DFT results

PBEsol+SOC predicts that GaRh₂Ge in Fm3̄m, cubic has a density of states within about 0.2 eV of the Fermi energy of 0.936 states/eV per atom. DFT-HSE06 predicts that In2O3 in Pbcn (-1.5% biaxial strain in the (010) plane) has a calculated Eg of 2.6 eV. As measured, unstrained In2O3 (Ia-3) has a band gap of 2.8 eV (indirect). DFT-PBEsol gives Ti₃Ge in I4/mmm, tetragonal a frequency of the lowest Γ-point optical mode (negative values denote imaginary frequencies) of 175.4 cm⁻¹, an ab-plane electron-phonon resistivity at room temperature of 43.08 uOhm cm, a c-axis ρe-ph at room temperature of 63.00 uOhm cm, an electron-phonon coupling strength λ of 0.522 and an electron mean free path at room temperature of 2.767 nm. DFT-PBEsol gives In₆P₄SbAs in Cm, monoclinic (+3% (010) biaxial strain) a frequency of the lowest Γ-point optical mode (negative values denote imaginary frequencies) of 35.49 cm⁻¹. r²SCAN+SOC gives Zr6PdIn in Pm-3 a density of states within about 0.2 eV of the Fermi energy of 1.110 states/eV per atom. PET-OMAD-S (machine-learned potential) gives AlGa₂Ir₃ in P4/mmm, tetragonal an elastic constant C44 of 100.9 GPa, an isotropic Poisson ratio (VRH) of 0.335, a polycrystalline P-wave velocity of 4.706 km/s, a polycrystalline transverse sound velocity of 2.347 km/s and a Debye temperature (elastic) of 328.2 K. HSE06+D3(BJ) predicts that ZnSb₂S in R3m, rhombohedral has a calculated Eg of 0.8 eV. PET-OMat-S (machine-learned potential) predicts that In2Al2P3As in R3m has a formation energy of -0.4 eV/atom. DFT-PBEsol gives BiLi₂SbSe₄ in P2/m, monoclinic a polycrystalline transverse sound velocity of 2.066 km/s and a Debye temperature (elastic) of 240.5 K. DFT-HSE06 gives theta-Al₂O₃ in C2/m, monoclinic a calculated Eg of 6.6 eV. In experiments on it, the band gap is 7.4 eV (θ). PET-OMat-S (machine-learned potential) gives GaRb₄Br₅ in I4, tetragonal a formation energy of -1.6 eV/atom. DFT-r2SCAN predicts that OsFrF₆ in R3̄m, rhombohedral (+2% (101̄0) biaxial strain) has a magnetization M of 0.4 μ_B/atom. r²SCAN+rVV10 gives Mo₂WSSe₅ in Cm, monoclinic a formation energy of -0.8 eV/atom. PET-OMat-S (machine-learned potential) predicts that CoY₂Ge₃ in Cm, monoclinic has a frequency of the lowest Γ-point optical mode (negative values denote imaginary frequencies) of 86.16 cm⁻¹. DFT-HSE06 predicts that NbRhCu4 in F-43m (at 9 GPa) has a density of states within about 0.2 eV of the Fermi energy of 0.151 states/eV per atom. SCAN gives Ti2NiAu in P4mm (+1.2% biaxial strain in the (100) plane) a density of states within about 0.2 eV of the Fermi energy of 0.739 states/eV per atom and a Fermi velocity averaged over the Fermi surface of 2.945 10⁵ m/s. r²SCAN+rVV10 gives Cu₂RbFrTe₂ in C2/m, monoclinic a calculated Eg of 0.7 eV. DFT-PBEsol predicts that Cu2CdSnSe3Te in Cm (-0.5% biaxial strain in the (010) plane) (remark: without LO-TO splitting) has a top zone-centre optical mode of 219 cm⁻¹. AM05 predicts that Ru2CuAl in Pmmm has an average volume per atom of 13 A^3/atom. G0W0+BSE predicts that RbIO3 in R3m has an Eb (lowest direct exciton) of 0.594 eV, a lowest dipole-allowed exciton energy of 4.060 eV and a n(589 nm) with excitonic effects of 1.933. PET-OMAD-S (machine-learned potential) predicts that BeHg2Zn2Se5 in I-4m2 has a formation energy of -0.5 eV/atom. r²SCAN+D4 predicts that SrHOI in P6₃mc, hexagonal (-3% (0001) biaxial strain) has a calculated Eg of 4.0 eV. DFT-PBEsol predicts that LiCsS in P4/nmm, tetragonal has an average volume per atom of 25 A^3/atom. DFT-PBEsol gives BaCaO2 in P63/mmc a frequency of the lowest Γ-point optical mode (negative values denote imaginary frequencies) of 68.78 cm⁻¹, an average high-frequency dielectric constant of 4.397, a polarization-averaged long-wavelength refractive index of 2.097 and a signed birefringence (nε − nω) of 0.008. AM05 gives CsAlSe3 in Cc (-0.8% biaxial strain in the (001) plane) an average volume per atom of 34 A^3/atom. DFT-PBEsol predicts that ZnYLaCa in I4/mmm, tetragonal has a calculated density of 4.589 g/cc, a mean nearest-neighbour (NN) spacing of 3.226 Å, a lattice constant a of 5.207 Å, a unit-cell edge length c of 17.79 Å and an avg. NN distance at the Y site (5 neighbors) of 3.097 Å. DFT-HSE06 gives PbCdAg₂Se₂Te₂ in Fmm2, orthorhombic an average volume per atom of 32 A^3/atom. DFT-r2SCAN gives NiCuScY in F4̄3m, cubic (using the YScIrNi cell parameters) a magnetization M of 0.0 μ_B/atom. rVV10 gives BiAsSe₂Te in P2₁/m, monoclinic (pressurized to 3 GPa) a frequency of the lowest Γ-point optical mode (negative values denote imaginary frequencies) of 26.80 cm⁻¹. DFT-r2SCAN gives In₂ZnSc in P4/mmm, tetragonal a calculated Eg of 0.0 eV. SG4 predicts that AlMo₃ in Immm, orthorhombic has a density of states within about 0.2 eV of the Fermi energy of 0.739 states/eV per atom and a Fermi velocity averaged over the Fermi surface of 3.803 10⁵ m/s. HISS gives NbTaZr₂Ge₂ in Immm, orthorhombic (-1.5% (001) biaxial strain) a density of states within about 0.2 eV of the Fermi energy of 0.312 states/eV per atom, a ΔE vs. the undeformed cell of 9.696 meV/atom and a direction-averaged in-plane stress σip (positive for tension) of -5.723 GPa.